Calculated properties

## single Au atom adsorbed on W(110) at a biaxial strain of −1.5%
r2SCAN+rVV10 results
shortest interatomic distance to W at the equilibrium adsorption site (lowest in energy): 2.67 Å
Δz from the clean surface's topmost atom, at the most stable binding site: 2.12 Å
Bader charge at the most stable site: -0.53 e
size of the adatom's Hirshfeld spin moment at its lowest-energy binding site: 0.00 Bohr magnetons